Simulation summary

mBEEF gives Ru₄CuAl₃ (P4/mmm) a theoretical band gap of 0.00 eV.

r²SCAN predicts that MgZr₃Ir₂NiIn₂ (Amm2) has a bulk modulus of 143 GPa.

PBEsol predicts that PbCuF₄ (C2/m) has a Debye temperature Θ_D from the average sound velocity of 240.6 K.

HSE06 predicts that MgGe₂O₅ (Cmcm) has a theoretical E_g^dir of 4.579 eV.

PBEsol predicts that La₂PdMgSb₂O₂ (P-4m2) has a theoretical band gap of 0.00 eV.

PBEsol predicts that Sc2ZrPd (P4/mmm) has a bulk modulus of 92 GPa.

LDA (VWN) predicts that HfPd₂In (P4/mmm) (uniaxial strain ∥ [100]: +0.75%) has an electronic DOS in a window of about ±0.2 eV centered on the Fermi energy of 0.520 states/eV per atom and a Fermi-surface average of v_F of 4.060 10⁵ m/s.

SOGGA predicts that C20H16Br4FeS8Se8 (P-1) (+1% uniaxial strain along [010]) has a net magnetization of 0.08 μB/atom.

BEEF-vdW gives Nb3CrAl2C2 (P3m1) an E_f of -0.43 eV per atom.

WC predicts that Pt₃Te₂ (R32) has an electronic DOS in a window of about ±0.2 eV centered on the Fermi energy of 0.321 states/eV per atom.

r2SCAN+rVV10 gives CS₂ (P4₂/mnm) (biaxially strained by +2.25% in the (001) plane) (remark: doubtful) a hole effective mass (harmonic mean over directions) of 1.424 m₀.

HSE06+BSE gives SrZrO3 (Cmcm) (at 7.5 GPa) a n(589 nm) with excitonic effects of 2.163.

SG4 predicts that ZrTa3Pt2Ge4 (P-1) (remark: doubtful: it includes the strain energy of another functional's geometry) has an E_f of -0.51 eV per atom.

r²SCAN gives Pt₅ZnP (P4/mmm) a theoretical band gap of 0.00 eV.

r²SCAN predicts that Al₅N₃PAs (R3m) has a unit-cell edge length a of 3.384 Å, a c-axis lattice parameter of 43.01 Å, a density ρ of 3.304 g/cm^3 and a mean distance to the closest neighbouring atom of 2.022 Å.

HSE06 gives ScSb (P6₃/mmc) a theoretical band gap of 0.00 eV.